Calculated properties

Compound & Symmetry & System & Functional & Result & experimental value \\
\hline
Ga2ZnAs2S & Imm2, No. 44 & - & DFT (r2SCAN) & magnetic moment 0.00 μ_B/atom & - \\
AlSiPN4 & P21/m, No. 11 & temperature: 300, grain: 20 & DFT (r2SCAN) & κL along the highest-κ direction at 300 K (r2SCAN, BTE) 167.20 W/m·K; direction-averaged phonon thermal conductivity of the isotopically pure crystal at 300 K from the Boltzmann transport equation with r2SCAN 109.15 W/m·K; four-phonon scattering fraction for heat-carrying modes at 300 K from the Boltzmann transport equation with r2SCAN 2.4 %; phonon MFP at 50% of cumulative κL at 300 K from the Boltzmann transport equation with r2SCAN 193.6 nm; lattice contribution to the thermal conductivity along a at 300 K (Boltzmann transport, r2SCAN functional) 76.36 W/m·K; BTE-calculated b-direction phonon thermal conductivity κph at 300 K in r2SCAN 167.20 W/m·K & - \\
GaAl2C & P3m1 & - & DFT (r2SCAN) & formation energy per atom 0.06 eV atom⁻¹ & - \\
Mn5Cd4SbTe8 & I-4m2, No. 119 & - & r²SCAN+rVV10 & largest atom-resolved magnetic moment 4.35 Bohr magnetons; saturation magnetisation μ_0M_s 0.28 T; Fermi-level spin polarization magnitude 100 %; FM stabilisation energy against the most favourable competing order -9 meV per magnetic atom & - \\
Ba2Os3Si5 & Ibam & - & Meep, on r²SCAN & contrast of the reticle's dense line/space pattern 97.5 %; mask ΔBF between two pitches 5.5 nm & - \\
BiY2O2 & I4/mmm, No. 139 & - & DFT (r2SCAN) & spectral width of the transparent region above the lowest plasmon frequency 0.42 eV; width of the hyperbolic energy window 1.97 eV; C* (CIE L*C*h) 48; L* 70; a* (CIE 1976 L*a*b*) 25; b* component in CIE L*a*b* color space 41 & - \\
BeP2N4 & I-42d, No. 122 & - & DFT (r2SCAN) & ρ_calc 3.54 g/cm3; E_compound − E_competing phases 130 meV atom⁻¹; cohesive energy (E_coh) 4.96 eV atom⁻¹ & - \\
Ba3HfSn2S9 & P63/mmc & - & DFT (r2SCAN) & magnetic moment 0.00 μ_B/atom & - \\
Li3B3Te2O12 & Ia-3d, No. 230 & - & r²SCAN with the gap of HSE06, with independent particles & highest principal refractive index n_max (λ → ∞) 1.83; oscillator energy in the single-oscillator model of refractive index dispersion 11.3 eV & - \\
Ru8Zn3Te19 & Pmn21, No. 31 & gap: HSE06, wavelength: 365, period: 100, width: 30, height: 150 & Meep, on r²SCAN+rVV10 with the gap of HSE06 & extinction ratio of the wire grid at 365 nm 58.8 dB; wire grid polarizer transmission (365 nm) 57 % & - \\
PdTl2As4Se6S2 & P-1, No. 2 & - & r²SCAN+rVV10 & κL along the highest-κ direction at 300 K (r2SCAN, BTE) 0.67 W/m·K & - \\
Li2S & P63/mmc, No. 194 & - & HSE06+D3 & formation energy per atom -1.38 eV atom⁻¹ & Li2S (Fm-3m): formation enthalpy -446.6 kJ/mol, or -1.543 eV/atom (298 K) \\